Calculated properties

formula; space group; system; method; remark; result
Rh5In6 (001); Immm; 6.8 Å thick film; HSEsol; -; work function 4.57 eV
MnCo2Ge; Fm-3m; copper-on-germanium substitution, 1 in every 8 substituted; r2SCAN+rVV10; -; "density of states within about 0.4 eV of the Fermi level 0.470 states/eV per atom; spin polarisation near the Fermi level 23.16 %; net spin moment of the cell 41.52 μB; largest spin moment on one atom 3.225 μB"
FeZnO3; R-3; -; DFT (r2SCAN); -; "density of states within about 0.4 eV of the Fermi level 0.327 states/eV per atom; spin polarisation near the Fermi level 95.42 %; largest spin moment on one atom 3.376 μB"
CuInSn (101); P42/mmc; 14.6 Å thick film; r2SCAN+SOC; doubtful: it includes the strain energy of another functional's geometry; surface energy 0.63 J/m²